1. Pt7CdGe2 in I4/mmm, (001) surface: r²SCAN surface energy 1.43 J/m²